Simulation summary

Compound, Space group, Theory, Result
apatite-type NaSr3Gd(PO4)3F, -, DFT (r2SCAN), ΔE_hull 0.0 meV atom⁻¹; energy of cohesion 5.84 eV per atom; density 4.40 g/cm^3
Co4SbAs3, Pm, DFT (r2SCAN), C46 -0.6 GPa
La3NiZn3, Imm2, DFT (r2SCAN), reflectivity (450 nm) 59 %; reflectivity (550 nm) 59 %; reflectivity (633 nm) 60 %; reflectivity (650 nm) 61 %
LaInGa, Imma, DFT (r2SCAN), CIELAB lightness 72; a* coordinate in CIELAB color space 2; b* value -3; CIELAB chroma C* 4